DFT results

a-InGaZnO4 (cooling rate 3 K/ps), In atom (bonded to 6 O; 3.78 Å from the defect) at interstitial H (charge -1; as H on metal; nearest metals In at 1.8 Å, Ga at 1.9 Å, Ga at 2.5 Å, Ga at 2.8 Å and In at 3.8 Å)
functional: r2SCAN
remark: not checked against measurements; a learned potential made the glass; usually not the lowest form at this charge; includes a lasting rearrangement of the glass; without the cell's charged background, about 0.2 eV higher per unit of positive charge; with the core hole its sign may differ
initial-state In 1s binding-energy shift (relative to its element's mean in the defect-free film): -0.52 eV
initial-state In 1s binding-energy shift (relative to the same atom without the defect): -0.13 eV